DFT results

1. rhombohedral ordered Hf$_{0.5}$Zr$_{0.5}$Se$_{2}$ in R-3m, neutral Se vacancy ($\mathrm{V_{Se}}$) (next to 1 Hf, 3 Se and 3 Zr), 24-atom cell, from the pure elements: PBEsol formation energy 0.64 eV